Calculated properties

Ta₂VC₂ (R3̄m) | rev-vdW-DF2 | density of states within about 0.2 eV of the Fermi level: 0.388 states/eV per atom
As3BN4 (P-43m) | LAK | density of states within about 0.2 eV of the Fermi level: 0.534 states/eV per atom